First-principles data

Task: estimate the PBEsol ΔSCF on r²SCAN+rVV10 geometries result for an F atom (bonded to O of the surface; accepting an H bond from O) of reacted F2 (split into FHO (with OH from the slab, with no bond to the surface) and F (on Si)) on α-quartz SiO2(0001) with a geminal silanol density of 9.7 nm⁻² (θ = 0.70 nm⁻²) (remark: not checked against measurements; other products may be lower; less sure, as electrons probably drifted into a level that the hole pulls down).
Answer: F 1s binding energy shift relative to F bonded to F in gas-phase F2 -4.11 eV

Task: estimate the r²SCAN ΔSCF on r²SCAN+rVV10 geometries result for an F atom (bonded to Ta, and to Al of the surface) of intact adsorbed TaF5 on amorphous Al2O3 with a surface OH density of 7.2 nm⁻² (θ = 0.90 nm⁻²) (remark: not checked against measurements; one small patch, and a learned potential made the glass; the surface is metastable, as it has a lower form; a bond of the surface opens).
Answer: F 1s core-level binding energy shift ΔEB referenced to F in the 1.88 Å F–Ta bond of the free TaF5 molecule -2.34 eV, initial-state part of the F 1s shift (relative to F bonded to Ta in gaseous TaF5, 1.88 Å from its heavy neighbour) -1.62 eV and final-state (screening) part of the F 1s shift (relative to F bonded to Ta in gaseous TaF5, 1.88 Å from its heavy neighbour) -0.72 eV

Task: estimate the HSE06 ΔSCF on r²SCAN geometries result for a F_O-In_Hf pair in monoclinic HfO2 in P21/c, No. 14 (charge 0, on the O site with 3 Hf at 2.04 to 2.14 Å, atom: F with 2 Hf at 2.13 to 2.15 Å, 1 In at 2.37 Å and 4 O at 2.56 to 2.70 Å, part of the defect) (remark: such values missed their lab check, which had only other elements).
Answer: F 1s BE shift referenced to the fluorine-on-oxygen defect with charge +1 -0.59 eV